- RbKMgH4 in I4mm, (100) surface, 4.1 Å film: HSE06 electron affinity 0.65 eV